Mg₂SiO₄(100) covered by Pd(001) by r2SCAN+rVV10 → spacing 2.03 Å
ZrVSi on Ge(111) by r2SCAN → interface energy 0.60 J/m²
Fm-3m Ir(110) on F-43m ZnS(110) by r2SCAN+rVV10 with HSE06 band edges (remark: this method failed a lab check: a barrier's change between two metals on one substrate) → electron barrier 1.30 eV, hole barrier 2.10 eV
film of largely disordered CaIr on amorphous HfSiO₄ by r2SCAN (remark: a learned potential made the glass) → work function of the parted electrode 2.759 eV, unrelaxed work of separation 2.928 J/m²
tetragonal KAlF₄(001) with a β-W(100) overlayer by r2SCAN+rVV10 with HSE06 band edges (remark: this method failed a lab check: a barrier's change between two metals on one substrate) → electron barrier 3.92 eV, hole barrier 5.78 eV
Ag(111) on Mo-ended Mo3Si(001) (A15 structure) by r2SCAN+rVV10 → work of separation 2.26 J/m², work of adhesion (at most twice the metal's surface energy) 2.26 J/m², contact angle 35 degrees, spacing 2.01 Å
Y₂In deposited on InGaP₂(001) by r2SCAN → interface energy -1.79 J/m²
film of AlNi on amorphous HfSiO₄ by r2SCAN with HSE06 band edges (remark: a learned potential made the glass; doubtful) → hole barrier 4.662 eV
amorphous Hf0.7Si0.3O2 on InGaSb2 by dielectric-dependent PBE0 (remark: a learned potential made the glass; this method failed its lab check) → calculated insulator gap 6.901 eV
zircon-type YVO₄(100)/cubic Ar(111) heterointerface by r2SCAN+rVV10 with HSE06 band edges → valence offset (film less substrate) 2.35 eV, conduction offset (film less substrate) -3.61 eV
LaSi deposited on Si(100), with segregated S by r2SCAN → interface energy 0.17 J/m²
orthorhombic YF₃(010) covered by orthorhombic Nb₃B₄(001) by r2SCAN+rVV10 → shortest distance across 2.17 Å, interface dipole 0.79 eV